Calculated properties

With GFN1-xTB (tight binding), we obtain for AlB3N2P2 in P3m1 a lowest optical phonon at the zone centre (negative if imaginary) of 142.2 cm⁻¹.

Calculations on K₄ZnP₂ in C222₁ (ε_biax = +3% in the (001) plane) with PET-OMAD-S+D3(BJ) (machine-learned potential) yield an energy relative to the unstrained cell of 7.093 meV/atom and a mean in-plane stress, positive in tension of 1.278 GPa.

With HSE, we obtain for CaBaTi₂O₆ in P4mm a calculated band gap of 3.23 eV.

Calculations on NaBaZrTaO₆ in F4̄3m with GGA-PBEsol yield a volume of 13.5 Å³/atom.